Calculated properties

formula  symmetry  system  functional  calculated band gap [eV]
Ba₂LaRu₀.₂₅Bi₀.₇₅O₆  P1̄, triclinic  chemically disordered alloy  HSE  3.1